formula	space group	case	theory	result
MgBe₃Ge₄P₈	C2	-	GW (G0W0@r2SCAN)	median energy of optical transitions 5.404 eV
Ba₂Sr₂CuAgSb₂	P4̄m2	-	GGA-PBEsol	median energy of optical transitions 0.694 eV; enthalpy of mixing ΔH_mix from the F4̄3m end members BaSrAgSb and BaSrCuSb 0.599 meV atom⁻¹
CuBC₄N₄	P4̄3m	-	evGW0@PBEsol	median energy of optical transitions 10.25 eV
ordered InSn₀.₅Si₀.₅O₃	P31m	-	HSE06+BSE	median energy of optical transitions 6.563 eV
TeSeO4	Pmc21	-	GW (G0W0@r2SCAN)	median energy of optical transitions 8.447 eV
ordered CdS₀.₇₅Te₀.₁₂₅Se₀.₁₂₅	Pm	-	evGW0@r2SCAN	median energy of optical transitions 6.421 eV
Na₃AgAl₂B₂S₈	C2	-	DSH	median energy of optical transitions 8.344 eV
In₆TeO₁₂	R3̄	S substituting for O (S_O) (2-fold site), 4.17% S doping	r²SCAN	median energy of optical transitions 8.432 eV
Ca4SnTe5	I4/mmm	-	GGA-PBEsol	median energy of optical transitions 3.484 eV
SrCaAg4Ge2S8	P222	-	GW (G0W0@HSE06)	median energy of optical transitions 6.719 eV
NaSbSe₂	C2/m	-	GGA-PBEsol	median energy of optical transitions 3.034 eV
ZnTe	C222	-	mBJ	median energy of optical transitions 4.248 eV
MgAlGaGeN4	Ima2	-	HSE	median energy of optical transitions 9.181 eV
NaCl-type MgSe	-	-	GGA-PBEsol	median energy of optical transitions 5.448 eV
ordered CsRb₂Au₃Sb₀.₅As₁.₅	Pm	-	r²SCAN	median energy of optical transitions 3.536 eV
RbC₃O₃	C2/m	neutral interstitial He atom (Heᵢ), 28-atom supercell	GGA-PBEsol	median energy of optical transitions 1.618 eV
ZnSe	P4₂/mnm	-	GGA-PBEsol	median energy of optical transitions 5.133 eV
ordered BeSiSb₀.₅As₁.₅	C2	-	PBEsol0	median energy of optical transitions 5.539 eV
tetragonal WO₃	P4/nmm	-	r²SCAN	median energy of optical transitions 5.073 eV
SnPb5S3Te2Se	Cm	-	MGGAC	median energy of optical transitions 3.134 eV
Li5AgV2S6Se2	Cm	-	HSEsol	median energy of optical transitions 5.841 eV
TlCuTiSe₃	P2₁/m	-	BEEF-vdW	median energy of optical transitions 2.253 eV
Mg₃Cd₂BeS₃Te₃	Cm	-	AK13	median energy of optical transitions 6.774 eV
tetragonal perovskite SnTiO3	P4mm	-	mBJ	median energy of optical transitions 6.619 eV
ordered RhPSe₀.₇₅S₀.₂₅	R3	-	HSE03	median energy of optical transitions 3.848 eV
ScNbO4	I41/a	-	GGA-PBEsol	median energy of optical transitions 7.098 eV; hole eff. mass (directional harmonic avg.) 1.717 m0
Mg₄SnSe₃Te₂	Cm	-	HSE	median energy of optical transitions 4.427 eV
ordered MgAl₀.₅Ga₁.₅GeN₄	Cm	-	GGA-PBEsol	median energy of optical transitions 6.958 eV; enthalpy of mixing ΔH_mix from the Amm2 end members MgGa₂GeN₄ and MgAl₂GeN₄ 0.991 meV atom⁻¹
MgGa₂SnN₄	Pmm2	-	GGA-PBEsol	median energy of optical transitions 5.790 eV
TeSe₃O₈	Pm	-	evGW@r2SCAN	median energy of optical transitions 9.223 eV
MgZn₂Se₂S	Cm	-	GGA-PBEsol	median energy of optical transitions 5.626 eV
Mg₃SnSSe₃	Cm	-	HSE	median energy of optical transitions 5.286 eV